Calculated properties

r2SCAN+rVV10 with HSE06 band edges run on S2I2O11 (P21/c), O vacancy, site 4e at 0.08 0.67 0.68 (remark: further charges may be stable) finished: charge-state transition level (2+/0) referenced to the VBM = 1.54 eV, charge-state transition level (2+/0) under the CBM = 2.80 eV
r2SCAN+rVV10 with HSE06 band edges run on CuHg2AlTe4 (Pmn21), Cu on Al's site finished: charge-state transition level (0/-) referenced to the VBM = 0.10 eV, charge-state transition level (0/-) under the CBM = 0.92 eV, charge-state transition level (-/2-) referenced to the VBM = 0.34 eV, charge-state transition level (-/2-) under the CBM = 0.67 eV
r2SCAN with HSE06 band edges run on orthorhombic RbH2PO2 (Pnma), substitutional F impurity at the O site finished: charge-state transition level (+/-) referenced to the VBM = 3.88 eV, charge-state transition level (+/-) under the CBM = 2.90 eV
HSE06 run on Mg2SnGeP4 (I-4), P vacancy (remark: further charges may be stable) finished: charge-state transition level (3+/+) referenced to the VBM = 0.04 eV, charge-state transition level (3+/+) under the CBM = 2.23 eV, charge-state transition level (+/0) referenced to the VBM = 0.93 eV, charge-state transition level (+/0) under the CBM = 1.34 eV, charge-state transition level (0/-) referenced to the VBM = 1.22 eV, charge-state transition level (0/-) under the CBM = 1.06 eV
r2SCAN+rVV10 with HSE06 band edges run on Na3SiSe4 (P21/c), Sb on Se's site, site 4e at 0.48 0.15 0.22 finished: charge-state transition level (+/0) referenced to the VBM = 0.85 eV, charge-state transition level (+/0) under the CBM = 1.88 eV, charge-state transition level (0/-) referenced to the VBM = 1.65 eV, charge-state transition level (0/-) under the CBM = 1.08 eV
r2SCAN+rVV10 with HSE06 band edges run on tetragonal ordered Cd0.5Zn0.5Te (P-4m2), substitutional Li impurity at the Cd site finished: charge-state transition level (0/-) referenced to the VBM = 0.06 eV, charge-state transition level (0/-) under the CBM = 1.76 eV
PBE0 run on cubic In2O3, interstitial H atom paired with a substitutional C impurity at the O site (remark: the host may rearrange around C_O–H_i(+3)) finished: charge-state transition level (3+/+) referenced to the VBM = 2.63 eV
DD-RSH-CAM run on LaBiCu2O2Se2 (P4mm), Se vacancy, site 1a at 0 0 0.48 (remark: further charges may be stable) finished: charge-state transition level (2+/0) referenced to the VBM = 0.91 eV, charge-state transition level (2+/0) under the CBM = 0.39 eV
PBE0 run on HfO2 (Pca21), La on Hf's site next to a vacancy of O finished: charge-state transition level (2+/+) referenced to the VBM = 0.79 eV, charge-state transition level (+/0) referenced to the VBM = 4.33 eV, charge-state transition level (0/-) referenced to the VBM = 5.00 eV, charge-state transition level (-/3-) referenced to the VBM = 5.80 eV
r2SCAN with HSE06 band edges run on cubic Mg2SiO4 (Fd-3m), substitutional Li impurity at the Mg site (remark: further charges may be stable) finished: charge-state transition level (0/-) referenced to the VBM = 1.87 eV, charge-state transition level (0/-) under the CBM = 5.11 eV
HSE06 run on alpha-V2O5 (Pmmn), F on O's site, site 4e at 0.25 0.1 0.49 finished: charge-state transition level (+/0) referenced to the VBM = 2.43 eV, charge-state transition level (+/0) under the CBM = 0.83 eV
HSE06 run on β-Tl2TeO3, O self-interstitial finished: charge-state transition level (0/-) referenced to the VBM = 1.46 eV, charge-state transition level (0/-) under the CBM = 1.63 eV, charge-state transition level (-/2-) referenced to the VBM = 1.60 eV, charge-state transition level (-/2-) under the CBM = 1.50 eV
DD-RSH-CAM run on monoclinic SnCdSbP (Cc), substitutional Li impurity at the Cd site finished: charge-state transition level (0/-) referenced to the VBM = 0.02 eV, charge-state transition level (0/-) under the CBM = 0.56 eV
r2SCAN with HSE06 band edges run on InGa7O12 (P-1), Mg on Ga's site, site 2i at 0.28 0.04 0.04 (remark: further charges may be stable) finished: charge-state transition level (0/-) referenced to the VBM = 1.34 eV, charge-state transition level (0/-) under the CBM = 2.60 eV
HSE06 run on monoclinic Rh2BaSi9 (C2/c), substitutional Al impurity at the Si site, 8f (0.13, 0.46, 0.39) finished: charge-state transition level (0/-) referenced to the VBM = 0.00 eV, charge-state transition level (0/-) under the CBM = 0.34 eV
HSE06 run on orthorhombic Ca2SrTe3 (Immm), vacancy on the Ca sublattice finished: charge-state transition level (2+/2-) referenced to the VBM = 0.42 eV, charge-state transition level (2+/2-) under the CBM = 1.90 eV